- amorphous indium-gallium oxide (3:1 In:Ga), O atom (bonded to 3 In at 2.05 to 2.22 Å), defect-free, melt-quenched sample 8: r2SCAN with semicore states (remark: such values missed their lab check; a learned potential made the glass) ¹⁷O quadrupolar coupling constant C_Q 4.96 MHz
- amorphous gallium-zinc oxide (1:5 Ga:Zn), O atom (bonded to 1 Ga and 2 Zn; 3.09 Å from the defect) at an O vacancy holding two H (charge +2; as one H on metal and a hydroxyl; the missing O was bonded to 4 Zn; nearest metals Zn at 1.9 Å, Zn at 2.0 Å, Zn at 2.4 Å, Zn at 2.7 Å and Zn at 3.5 Å): HSE06 on r2SCAN geometries (remark: such values missed their lab check; a learned potential made the glass) ¹⁷O quadrupolar coupling constant C_Q 5.53 MHz
- amorphous multicomponent oxide with In, Ga and Zn cations in a mole ratio of 5:1:6, O atom (bonded to 2 In, 1 Ga and 1 Zn at 1.82 to 2.19 Å), defect-free, melt-quenched sample 7: LAK on r2SCAN geometries (remark: such values missed their lab check; a learned potential made the glass; the sign means little, as η is near 1) ¹⁷O quadrupolar coupling constant C_Q -1.95 MHz
- amorphous indium-zinc oxide (2:1 In:Zn), O atom (neighbours Zn at 2.02 Å (which has 4 O), In at 2.10 Å (5 O), In at 2.25 Å (6 O), In at 2.28 Å (6 O); 2.65 Å from the defect) at an O vacancy holding one H (charge +1; as H on metal; the missing O was bonded to 3 In and 1 Zn; nearest metals In at 2.0 Å, Zn at 2.2 Å, In at 2.2 Å, In at 2.7 Å and Zn at 3.3 Å): LAK on r2SCAN geometries (remark: such values missed their lab check; a learned potential made the glass) ¹⁷O quadrupolar coupling constant C_Q 2.56 MHz, EFG asymmetry parameter η 0.68
- amorphous indium-gallium oxide (2:1 In:Ga), O atom (bonded to 1 In and 2 Ga; 2.57 Å from the defect) at an O vacancy holding one H (charge -1; as H on metal; the missing O was bonded to 2 In and 2 Ga; nearest metals In at 1.6 Å, In at 2.0 Å, Ga at 2.2 Å, Ga at 3.0 Å and Ga at 3.3 Å): r2SCAN (remark: such values missed their lab check; a learned potential made the glass; it may ionize in a larger cell; metals trap two of the electrons, and in HSE06 such forms are almost never as stable as charge +1; includes a lasting rearrangement of the glass) ¹⁷O quadrupolar coupling constant C_Q -4.82 MHz, EFG asymmetry parameter η 0.88
- amorphous multicomponent oxide with In, Ga and Zn cations in a mole ratio of 2:1:3, O atom (bonded to 1 Ga and 3 Zn at 1.87 to 2.20 Å), defect-free, melt-quenched sample 4: LAK on r2SCAN geometries (remark: such values missed their lab check; a learned potential made the glass) ¹⁷O quadrupolar coupling constant C_Q -2.48 MHz
- InGaZnO4 (amorphous), O atom (bonded to 1 In and 2 Ga; to 3 Ga without the defect; 2.63 Å from the defect) at an O vacancy holding one H (charge -1; as H on metal; the missing O was bonded to 1 In, 1 Ga and 1 Zn; nearest metals Zn at 1.7 Å, In at 1.9 Å, Ga at 2.3 Å, Ga at 2.6 Å and Ga at 3.1 Å): LAK on r2SCAN geometries (remark: such values missed their lab check; a learned potential made the glass; it may ionize in a larger cell; metals trap two of the electrons, and in HSE06 such forms are almost never as stable as charge +1) ¹⁷O quadrupolar coupling constant C_Q 5.17 MHz
- amorphous indium-zinc oxide (1:3 In:Zn), O atom (bonded to 2 In and 2 Zn; 3.13 Å from the defect) (the lower in coupling of 2 such) at an O vacancy holding one H (charge +1; as H on metal; the missing O was bonded to 1 In and 3 Zn; nearest metals Zn at 1.8 Å, Zn at 2.0 Å, In at 2.4 Å, Zn at 2.5 Å and Zn at 3.0 Å): LAK on r2SCAN geometries (remark: such values missed their lab check; a learned potential made the glass) ¹⁷O quadrupolar coupling constant C_Q -3.44 MHz
- amorphous gallium-zinc oxide (1:2 Ga:Zn), O atom (bonded to 1 Ga and 2 Zn; 3.30 Å from the defect) at an O vacancy (charge 0; the missing O was bonded to 1 Ga and 3 Zn; nearest metals Zn at 1.6 Å, Zn at 1.7 Å, Ga at 1.8 Å, Zn at 2.3 Å and Zn at 3.5 Å): r2SCAN (remark: such values missed their lab check; a learned potential made the glass) ¹⁷O quadrupolar coupling constant C_Q 5.60 MHz, EFG asymmetry parameter η 0.20
- amorphous multicomponent oxide with In, Ga and Zn cations in a mole ratio of 1:3:6, O atom (bonded to 2 Ga and 1 Zn; 3.03 Å from the defect) at an O vacancy (charge 0; the missing O was bonded to 2 Ga and 2 Zn; nearest metals Ga at 1.5 Å, Zn at 1.6 Å, Zn at 2.3 Å, Ga at 2.7 Å and Ga at 3.5 Å): r2SCAN (remark: such values missed their lab check; a learned potential made the glass) ¹⁷O quadrupolar coupling constant C_Q 3.62 MHz, EFG asymmetry parameter η 0.75
- amorphous indium-zinc oxide (1:1 In:Zn), O atom (bonded to 2 In and 2 Zn; 3.63 Å from the defect) at an O vacancy holding one H (charge +1; as H on metal; the missing O was bonded to 1 In and 2 Zn; nearest metals Zn at 1.8 Å, In at 2.1 Å, Zn at 2.4 Å, Zn at 3.4 Å and Zn at 3.5 Å): r2SCAN (remark: such values missed their lab check; a learned potential made the glass; the structure isn't a minimum in HSE06) ¹⁷O quadrupolar coupling constant C_Q -1.85 MHz, EFG asymmetry parameter η 0.03
- amorphous multicomponent oxide with In, Ga and Zn cations in a mole ratio of 1:2:1, O atom (bonded to 1 In, 1 Ga and 1 Zn; 2.47 Å from the defect) at an O vacancy holding two H (charge 0; as two H on metals; the missing O was bonded to 2 Ga and 1 Zn; nearest metals Zn at 1.7 Å, Ga at 1.9 Å, Ga at 2.1 Å, Ga at 3.1 Å and Zn at 3.3 Å): HSE06 on r2SCAN geometries (remark: such values missed their lab check; a learned potential made the glass) ¹⁷O quadrupolar coupling constant C_Q 5.69 MHz
- amorphous gallium-zinc oxide (2:1 Ga:Zn), O atom (bonded to 2 Ga and 1 Zn; 3.35 Å from the defect) at an O vacancy (charge +2; the missing O was bonded to 2 Ga and 1 Zn; nearest metals Zn at 1.9 Å, Ga at 2.5 Å, Ga at 2.8 Å, Ga at 2.8 Å and Ga at 3.2 Å): r2SCAN (remark: such values missed their lab check; a learned potential made the glass) ¹⁷O quadrupolar coupling constant C_Q 4.94 MHz, EFG asymmetry parameter η 0.84
- amorphous In-Zn oxide (In:Zn = 1:5), O atom (bonded to 1 In and 3 Zn; 3.14 Å from the defect) at an O vacancy holding two H (charge 0; as two H on metals; the missing O was bonded to 4 Zn; nearest metals Zn at 1.9 Å, Zn at 1.9 Å, Zn at 2.3 Å, Zn at 2.4 Å and Zn at 3.1 Å): r2SCAN (remark: such values missed their lab check; a learned potential made the glass) ¹⁷O quadrupolar coupling constant C_Q 2.11 MHz, EFG asymmetry parameter η 0.81
- amorphous In-Zn oxide (In:Zn = 1:2), O atom (bonded to 2 In and 2 Zn; 3.45 Å from the defect) at an O vacancy (charge 0; the missing O was bonded to 1 In and 3 Zn; nearest metals Zn at 1.6 Å, In at 1.6 Å, Zn at 2.2 Å, Zn at 2.8 Å and In at 3.3 Å): r2SCAN (remark: such values missed their lab check; a learned potential made the glass; it may ionize in a larger cell) ¹⁷O quadrupolar coupling constant C_Q 1.59 MHz, EFG asymmetry parameter η 0.52
- Ga2O3 (amorphous), O atom (bonded to 3 Ga; 3.46 Å from the defect) (the higher in coupling of 2 such) at an O vacancy (charge +2; the missing O was bonded to 3 Ga; nearest metals Ga at 1.6 Å, Ga at 2.0 Å, Ga at 2.1 Å, Ga at 3.6 Å and Ga at 3.6 Å): LAK on r2SCAN geometries (remark: such values missed their lab check; a learned potential made the glass; includes a lasting rearrangement of the glass) ¹⁷O quadrupolar coupling constant C_Q 5.99 MHz
- amorphous indium-gallium oxide (1:5 In:Ga), O atom (bonded to 1 In and 2 Ga at 1.84 to 2.17 Å), defect-free, melt-quenched sample 5: r2SCAN with semicore states (remark: such values missed their lab check; a learned potential made the glass) ¹⁷O quadrupolar coupling constant C_Q 4.66 MHz
- amorphous multicomponent oxide with In, Ga and Zn cations in a mole ratio of 1:1:2, O atom (bonded to 1 In, 1 Ga and 2 Zn; 2.81 Å from the defect) at an O vacancy (charge 0; the missing O was bonded to 1 In and 2 Zn; nearest metals Zn at 1.6 Å, Zn at 1.6 Å, In at 2.1 Å, Zn at 2.8 Å and In at 3.0 Å): HSE06 on r2SCAN geometries (remark: such values missed their lab check; a learned potential made the glass; the sign means little, as η is near 1) ¹⁷O quadrupolar coupling constant C_Q -3.56 MHz
- amorphous In-Ga oxide (In:Ga = 1:1), O atom (bonded to 3 In and 1 Ga; 3.15 Å from the defect) at an O vacancy with one H 3.4 Å away (charge -1; as H on metal; the missing O was bonded to 3 In and 1 Ga; the metals nearest to the vacant site are In at 1.5 Å, In at 2.0 Å, Ga at 2.2 Å, In at 3.3 Å and Ga at 3.6 Å): HSE06 on r2SCAN geometries (remark: such values missed their lab check; a learned potential made the glass; metals trap two of the electrons, and in HSE06 such forms are almost never as stable as charge +1) ¹⁷O quadrupolar coupling constant C_Q 2.38 MHz
- amorphous In-Ga-Zn oxide (In:Ga:Zn = 3:2:1), O atom (bonded to 2 In and 1 Ga; 3.08 Å from the defect) at interstitial H (charge +1; as a hydroxyl; nearest metals Ga at 2.4 Å, In at 2.5 Å, In at 2.8 Å, In at 2.9 Å and In at 3.0 Å): LAK on r2SCAN geometries (remark: such values missed their lab check; a learned potential made the glass) ¹⁷O quadrupolar coupling constant C_Q 4.90 MHz
- amorphous multicomponent oxide with In, Ga and Zn cations in a mole ratio of 1:4:1, O atom (bonded to 2 In and 2 Ga; 3.28 Å from the defect) at interstitial H (charge -1; as H on metal; nearest metals Ga at 1.6 Å, Zn at 2.7 Å, Ga at 3.1 Å, Ga at 3.2 Å and Zn at 3.3 Å): HSE06 on r2SCAN geometries (remark: such values missed their lab check; a learned potential made the glass; usually not the lowest form at this charge) ¹⁷O quadrupolar coupling constant C_Q -3.16 MHz
- amorphous gallium-zinc oxide (5:1 Ga:Zn), O atom (bonded to 2 Ga and 1 Zn at 1.82 to 1.94 Å), defect-free, melt-quenched sample 3: LAK on r2SCAN geometries (remark: such values missed their lab check; a learned potential made the glass) ¹⁷O quadrupolar coupling constant C_Q 4.87 MHz
- amorphous multicomponent oxide with In, Ga and Zn cations in a mole ratio of 2:1:1, O atom (bonded to 4 In; 3.65 Å from the defect) at interstitial H (charge +1; as a hydroxyl; nearest metals Zn at 2.6 Å, In at 2.7 Å, In at 3.0 Å, In at 3.0 Å and In at 3.0 Å): HSE06 on r2SCAN geometries (remark: such values missed their lab check; a learned potential made the glass; includes a lasting rearrangement of the glass) ¹⁷O quadrupolar coupling constant C_Q -2.52 MHz
- amorphous multicomponent oxide with In, Ga and Zn cations in a mole ratio of 3:1:1, O atom (bonded to 1 In, 1 Ga and 1 Zn; 3.37 Å from the defect) at interstitial H (charge -1; as a hydroxyl; nearest metals Zn at 2.3 Å, In at 2.4 Å, In at 2.5 Å, In at 3.0 Å and In at 3.2 Å): r2SCAN (remark: such values missed their lab check; a learned potential made the glass; it may ionize in a larger cell; metals trap two of the electrons, and in HSE06 such forms are almost never as stable as charge +1) ¹⁷O quadrupolar coupling constant C_Q 5.78 MHz, EFG asymmetry parameter η 0.26
- amorphous multicomponent oxide with In, Ga and Zn cations in a mole ratio of 2:3:1, O atom (bonded to 1 In and 3 Ga; 3.13 Å from the defect) at an O vacancy (charge 0; the missing O was bonded to 1 In and 2 Ga; nearest metals Ga at 1.5 Å, In at 1.9 Å, Ga at 2.4 Å, Ga at 3.3 Å and Ga at 3.7 Å): HSE06 on r2SCAN geometries (remark: such values missed their lab check; a learned potential made the glass) ¹⁷O quadrupolar coupling constant C_Q -3.33 MHz
- amorphous multicomponent oxide with In, Ga and Zn cations in a mole ratio of 4:1:1, O atom (bonded to 1 In, 1 Ga and 1 Zn; 3.74 Å from the defect) at an O vacancy with one H 3.2 Å away (charge -1; as H on metal; the missing O was bonded to 2 In, 1 Ga and 1 Zn; the metals nearest to the vacant site are Ga at 1.5 Å, In at 1.9 Å, In at 2.1 Å, Ga at 3.7 Å and In at 3.8 Å): LAK on r2SCAN geometries (remark: such values missed their lab check; a learned potential made the glass; it may ionize in a larger cell; metals trap two of the electrons, and in HSE06 such forms are almost never as stable as charge +1; includes a lasting rearrangement of the glass) ¹⁷O quadrupolar coupling constant C_Q 3.16 MHz
- In2O3 (amorphous), O atom (bonded to 3 In; to 4 In without the defect; 1.44 Å from the defect) at interstitial H (charge -1; as a hydroxyl; nearest metals In at 2.5 Å, In at 2.7 Å, In at 2.8 Å, In at 2.9 Å and In at 2.9 Å): LAK on r2SCAN geometries (remark: such values missed their lab check; a learned potential made the glass; it may ionize in a larger cell; metals trap two of the electrons, and in HSE06 such forms are almost never as stable as charge +1; includes a lasting rearrangement of the glass) ¹⁷O quadrupolar coupling constant C_Q 2.99 MHz
- amorphous indium-gallium oxide (1:2 In:Ga), O atom (bonded to 1 In and 3 Ga; 3.88 Å from the defect) at an O vacancy (charge +2; the missing O was bonded to 2 In and 2 Ga; nearest metals In at 2.0 Å, Ga at 2.3 Å, Ga at 2.4 Å, In at 2.5 Å and In at 3.5 Å): LAK on r2SCAN geometries (remark: such values missed their lab check; a learned potential made the glass) ¹⁷O quadrupolar coupling constant C_Q 2.84 MHz
- amorphous multicomponent oxide with In, Ga and Zn cations in a mole ratio of 2:1:2, O atom (bonded to 2 Ga and 2 Zn; 2.37 Å from the defect) at interstitial H (charge -1; as H on metal; nearest metals Zn at 1.6 Å, Ga at 1.8 Å, In at 2.8 Å, In at 3.1 Å and In at 3.3 Å): HSE06 on r2SCAN geometries (remark: such values missed their lab check; a learned potential made the glass; usually not the lowest form at this charge; the sign means little, as η is near 1) ¹⁷O quadrupolar coupling constant C_Q -3.42 MHz
- amorphous Ga-Zn oxide (Ga:Zn = 1:1), O atom (bonded to 1 Ga and 2 Zn; 3.87 Å from the defect) at an O vacancy holding one H (charge -1; as H on metal; the missing O was bonded to 2 Ga and 1 Zn; nearest metals Ga at 1.4 Å, Ga at 2.0 Å, Zn at 2.0 Å, Ga at 3.3 Å and Ga at 3.5 Å): r2SCAN (remark: such values missed their lab check; a learned potential made the glass; metals trap two of the electrons; includes a lasting rearrangement of the glass) ¹⁷O quadrupolar coupling constant C_Q 4.65 MHz, EFG asymmetry parameter η 0.40
- amorphous multicomponent oxide with In, Ga and Zn cations in a mole ratio of 5:1:3, O atom (bonded to 2 In and 2 Zn; 3.38 Å from the defect) at an O vacancy (charge +2; the missing O was bonded to 1 In, 1 Ga and 1 Zn; nearest metals Ga at 1.8 Å, Zn at 2.1 Å, In at 2.4 Å, Zn at 3.3 Å and In at 3.4 Å): HSE06 on r2SCAN geometries (remark: such values missed their lab check; a learned potential made the glass) ¹⁷O quadrupolar coupling constant C_Q 2.56 MHz
- amorphous indium-zinc oxide (5:1 In:Zn), O atom (bonded to 4 In; 3.59 Å from the defect) at an O vacancy holding two H (charge +2; as one H on metal and a hydroxyl; the missing O was bonded to 2 In and 1 Zn; nearest metals Zn at 1.9 Å, In at 2.3 Å, In at 2.5 Å, Zn at 2.7 Å and In at 3.4 Å): HSE06 on r2SCAN geometries (remark: such values missed their lab check; a learned potential made the glass) ¹⁷O quadrupolar coupling constant C_Q 3.78 MHz